Simulation summary

BaSrSeSO8 (P3m1); DFT-r2SCAN (remark: doubtful); m_h* (harmonic average over directions): 2.824 m₀